Computed values

Ir(acac)3* → Ir(CH₃C(O)CC(CH₃)O)(acac)2* + H* step on iridium (211) bearing 2.2 adsorbed B atoms per nm², 1.82 nm² cell, acac: acetylacetonate | RPBE//rev-vdW-DF2 (remark: the clean surface was searched harder than the layer) | ΔETS relative to the clean surface (gas-phase reference for both): -0.38 eV
the reaction Mo((CH3)3CN)2Cl2* → Mo(CH3C(CH2)(CH3)N)((CH3)3CN)Cl2* + H* on Mo(110) precovered with 11.4 Si per nm², 1.75 nm² cell | r²SCAN+rVV10//rev-vdW-DF2 (remark: the same calculation in rev-vdW-DF2 missed its lab check on clean surfaces' barriers; the surface itself rearranges; the clean surface was searched harder than the layer) | ΔETS relative to the clean surface (gas-phase reference for both): 4.11 eV
reaction Ru(CH3)Cp(CO)2* → Ru(cyclo[CCHCHCHCH])(CH3)(CO)2* + H* on Ru(0001) precovered with 10.1 O per nm², 1.59 nm² of surface per periodic cell | optB88-vdW//rev-vdW-DF2 (remark: the same calculation in rev-vdW-DF2 missed its lab check on clean surfaces' barriers; it binds differently on the clean surface) | ΔETS relative to the clean surface (gas-phase reference for both): 2.34 eV
reaction RhCp(CO)2* → Rh(CO)2* + (Cp)* on Rh(111) precovered with 5.7 CO per nm², 1.57 nm² of surface per periodic cell | r²SCAN+rVV10//rev-vdW-DF2 (remark: the same calculation in rev-vdW-DF2 missed its lab check on clean surfaces' barriers; DFT didn't follow the whole path; the slab's lower magnetic state isn't used; the clean surface's value is doubtful) | ΔETS relative to the clean surface (gas-phase reference for both): 0.00 eV